Simulation summary

compound; space group; case; method; remark; result
TiTaCSi; R3m; -; SevenNet-l3i5 (machine-learned potential); -; lowest zone-centre optic mode frequency (negative when imaginary) 158.7 cm⁻¹
zircon-type scandium phosphate; I4_1/amd; (001) biaxial strain, ε = -0.5%; DFT (PBEsol); -; "lowest zone-centre optic mode frequency (negative when imaginary) 116.8 cm⁻¹; direction-averaged optical dielectric constant 3.851; long-wavelength refractive index n∞ averaged over polarisation directions 1.962; extraordinary minus ordinary refractive index 0.133"
HfZrGe2O8; C222; -; MACE-MPA-0 (machine-learned potential); -; lowest zone-centre optic mode frequency (negative when imaginary) 92.50 cm⁻¹
AlGaN2; R3m; -; MACE-MPA-0 (machine-learned potential); -; lowest zone-centre optic mode frequency (negative when imaginary) 164.8 cm⁻¹
Zn5HgS6; P3m1; -; Stillinger-Weber (force field); -; lowest zone-centre optic mode frequency (negative when imaginary) 32.62 cm⁻¹
CdSiTe2; P-6m2; -; DFT-LDA; -; lowest zone-centre optic mode frequency (negative when imaginary) 27.26 cm⁻¹
tetragonal SiS2; I-42d; -0.8% biaxial strain in the (001) plane; revPBE+D3(BJ); doubtful: it relaxed to a cell whose proportions differ from the given one's by over 8%; lowest zone-centre optic mode frequency (negative when imaginary) 143.7 cm⁻¹
MgCd2SeTe2; P3m1; -; r2SCAN meta-GGA; -; lowest zone-centre optic mode frequency (negative when imaginary) 27.62 cm⁻¹
magnesium bromide (MgBr2); -; ultrathin sheet; PET-OMat-S+D3(BJ) (machine-learned potential); -; lowest zone-centre optic mode frequency (negative when imaginary) 89.74 cm⁻¹
NaCsSe; P4/nmm; -; WC; -; lowest zone-centre optic mode frequency (negative when imaginary) -79.96 cm⁻¹
palladium diphosphide (PdP2); C2/c; -; DFT (PBE); -; lowest zone-centre optic mode frequency (negative when imaginary) 115.4 cm⁻¹
silicon-II; -; +4.5% axial strain along [110] at fixed cross-section; DFT (PBE); -; lowest zone-centre optic mode frequency (negative when imaginary) 134.4 cm⁻¹